crystal & space group & system & theory & energy per unit area to pull the two half-crystals rigidly apart by 0.25 Å [J/m²] & energy per unit area to pull the two half-crystals rigidly apart by 0.45 Å [J/m²] & energy per unit area to pull the two half-crystals rigidly apart by 0.65 Å [J/m²] & energy per unit area to pull the two half-crystals rigidly apart by 0.9 Å [J/m²] & energy per unit area to pull the two half-crystals rigidly apart by 1.4 Å [J/m²] & energy per unit area to pull the two half-crystals rigidly apart by 2.2 Å [J/m²] \\
\hline
Al & Fm-3m & cleavage fracture on a (111) plane decorated with Ge_Al substitutional defects, Γ_Ge = 3.63 nm⁻² (1 per 4 primitive 2D cells), cell charge q = 0, cleaved between atomic planes spaced by 2.30 Å & DFT (r2SCAN) & 0.139 & 0.360 & 0.587 & 0.832 & 1.178 & 1.457 \\
Cu & Fm-3m & cleavage fracture on a (111) plane decorated with P_Cu substitutional defects, Γ_P = 4.52 nm⁻² (1 per 4 primitive 2D cells), cell charge q = 0, cleaved between atomic planes spaced by 2.06 Å & DFT (r2SCAN) & 0.231 & 0.575 & 0.929 & 1.318 & 1.859 & 2.255 \\